Computed values

* AlCrS4Zn in Imma: PBEsol+DMFT highest long-lived on-site d-electron moment in the paramagnetic (PM) phase 3.132 μ_B, largest instantaneous d-shell moment m_inst 3.333 μ_B
* IrNiSi in P4/nmm: PBEsol+DMFT highest long-lived on-site d-electron moment in the paramagnetic (PM) phase 0.091 μ_B, largest instantaneous d-shell moment m_inst 0.986 μ_B
* β-MgMoO4 in C2/m, point defect Cu_Mg (site 1 of 2), 1-in-4 replacement: PBEsol+DMFT highest long-lived on-site d-electron moment in the paramagnetic (PM) phase 0.931 μ_B, largest instantaneous d-shell moment m_inst 0.985 μ_B
* Ta4CoP in I422, neutral Co-on-P antisite, 24-atom cell: PBEsol+DMFT highest long-lived on-site d-electron moment in the paramagnetic (PM) phase 0.110 μ_B, largest instantaneous d-shell moment m_inst 1.461 μ_B
* CrS2Sn in P-1: PBEsol+DMFT highest long-lived on-site d-electron moment in the paramagnetic (PM) phase 2.971 μ_B, largest instantaneous d-shell moment m_inst 3.224 μ_B
* Ni7Pd5 in C2/m: PBEsol+DMFT highest long-lived on-site d-electron moment in the paramagnetic (PM) phase 0.636 μ_B, largest instantaneous d-shell moment m_inst 1.054 μ_B, effective mass enhancement 2.983
* β-CoGa, point defect Ca_Co, 1-in-16 replacement: PBEsol+DMFT highest long-lived on-site d-electron moment in the paramagnetic (PM) phase 0.268 μ_B, largest instantaneous d-shell moment m_inst 1.388 μ_B
* Fe3InPb2 in Cmmm: PBEsol+DMFT highest long-lived on-site d-electron moment in the paramagnetic (PM) phase 2.080 μ_B, largest instantaneous d-shell moment m_inst 2.471 μ_B
* NbO4V in P2/c, (0 0 1) facet, 10.0 Å thin film: PBEsol+DMFT highest long-lived on-site d-electron moment in the paramagnetic (PM) phase 1.944 μ_B, largest instantaneous d-shell moment m_inst 2.154 μ_B
* MgNi2O4 in Cmcm, point defect Sn_Ni, 1-in-12 replacement: PBEsol+DMFT highest long-lived on-site d-electron moment in the paramagnetic (PM) phase 1.507 μ_B, largest instantaneous d-shell moment m_inst 1.697 μ_B
* Al4CrHf in Pmma: PBEsol+DMFT highest long-lived on-site d-electron moment in the paramagnetic (PM) phase 1.124 μ_B, largest instantaneous d-shell moment m_inst 2.236 μ_B, effective mass enhancement 2.213
* Co3In7 in Im-3m: PBEsol+DMFT highest long-lived on-site d-electron moment in the paramagnetic (PM) phase 0.535 μ_B, largest instantaneous d-shell moment m_inst 1.460 μ_B
* alpha-Cu3O8V2, point defect Sn_V, 1-in-4 replacement: PBEsol+DMFT highest long-lived on-site d-electron moment in the paramagnetic (PM) phase 0.832 μ_B, largest instantaneous d-shell moment m_inst 0.962 μ_B
* Mg3MnO4 in I4/mmm: PBEsol+DMFT (remark: not the ground state) highest long-lived on-site d-electron moment in the paramagnetic (PM) phase 4.824 μ_B, largest instantaneous d-shell moment m_inst 4.841 μ_B
* NiPt2Zn in I4/mmm: PBEsol+DMFT highest long-lived on-site d-electron moment in the paramagnetic (PM) phase 0.492 μ_B, largest instantaneous d-shell moment m_inst 1.039 μ_B
* AsNi2PRh2 in P4mm: PBEsol+DMFT highest long-lived on-site d-electron moment in the paramagnetic (PM) phase 0.018 μ_B, largest instantaneous d-shell moment m_inst 1.193 μ_B
* Fe3Co4Pd3 in P3m1: PBEsol+DMFT highest long-lived on-site d-electron moment in the paramagnetic (PM) phase 2.158 μ_B, largest instantaneous d-shell moment m_inst 2.585 μ_B
* Fe2GeMnN in I4/mcm: PBEsol+DMFT (remark: not the ground state) highest long-lived on-site d-electron moment in the paramagnetic (PM) phase 1.323 μ_B, largest instantaneous d-shell moment m_inst 2.349 μ_B, effective mass enhancement 2.258
* Ca3CrN3 in Cmcm: PBEsol+DMFT highest long-lived on-site d-electron moment in the paramagnetic (PM) phase 0.962 μ_B, largest instantaneous d-shell moment m_inst 1.839 μ_B
* NiPd2Te6 in P-31m: PBEsol+DMFT highest long-lived on-site d-electron moment in the paramagnetic (PM) phase 0.080 μ_B, largest instantaneous d-shell moment m_inst 1.016 μ_B, effective mass enhancement 1.071
* MnPt2Al in P4/mmm, (110) surface, 16.1 Å film: PBEsol+DMFT (remark: not the ground state) highest long-lived on-site d-electron moment in the paramagnetic (PM) phase 4.192 μ_B, largest instantaneous d-shell moment m_inst 4.257 μ_B
* LaCoSb2 in P4/nmm: PBEsol+DMFT highest long-lived on-site d-electron moment in the paramagnetic (PM) phase 0.688 μ_B, largest instantaneous d-shell moment m_inst 1.509 μ_B
* Au2CrPd in P4/mmm, neutral point defect Au_Pd, 32 atoms/cell: PBEsol+DMFT highest long-lived on-site d-electron moment in the paramagnetic (PM) phase 4.437 μ_B, largest instantaneous d-shell moment m_inst 4.507 μ_B
* Ru2Co3Ni in P3m1: PBEsol+DMFT highest long-lived on-site d-electron moment in the paramagnetic (PM) phase 0.905 μ_B, largest instantaneous d-shell moment m_inst 1.660 μ_B, effective mass enhancement 2.067
* Cs2PdH6 in Fm-3m: PBEsol+DMFT highest long-lived on-site d-electron moment in the paramagnetic (PM) phase 0.028 μ_B, largest instantaneous d-shell moment m_inst 0.832 μ_B
* Co2Ni in I4/mmm, (1 0 0) facet, 6.1 Å thin film: PBEsol+DMFT highest long-lived on-site d-electron moment in the paramagnetic (PM) phase 1.457 μ_B, largest instantaneous d-shell moment m_inst 1.823 μ_B, effective mass enhancement 3.299
* SrNb5O8 in P4/m, neutral B interstitial, 28-atom cell: PBEsol+DMFT highest long-lived on-site d-electron moment in the paramagnetic (PM) phase 0.083 μ_B, largest instantaneous d-shell moment m_inst 1.542 μ_B
* Fe2Ge, (110)-oriented film, ≈11 Å thick, Fe → Ru substitution at the outermost Fe sites: PBEsol+DMFT highest long-lived on-site d-electron moment in the paramagnetic (PM) phase 1.467 μ_B, largest instantaneous d-shell moment m_inst 2.164 μ_B, effective mass enhancement 3.210
* Al5Co2IrNi2 in P4mm, (1 1 0) facet, 8.2 Å thin film: PBEsol+DMFT highest long-lived on-site d-electron moment in the paramagnetic (PM) phase 0.388 μ_B, largest instantaneous d-shell moment m_inst 1.426 μ_B, effective mass enhancement 1.422
* LiMnO4P in Cmcm, point defect Fe_Mn, 1-in-4 replacement: PBEsol+DMFT (remark: not the ground state) highest long-lived on-site d-electron moment in the paramagnetic (PM) phase 4.857 μ_B, largest instantaneous d-shell moment m_inst 4.871 μ_B
* MnPZr in Pnma, (0 1 0) facet, 5.4 Å thin film: PBEsol+DMFT highest long-lived on-site d-electron moment in the paramagnetic (PM) phase 3.007 μ_B, largest instantaneous d-shell moment m_inst 3.277 μ_B
* ClMnO3Sr2 in P4/nmm, (1 0 0) facet, 3.9 Å thin film: PBEsol+DMFT highest long-lived on-site d-electron moment in the paramagnetic (PM) phase 3.883 μ_B, largest instantaneous d-shell moment m_inst 3.968 μ_B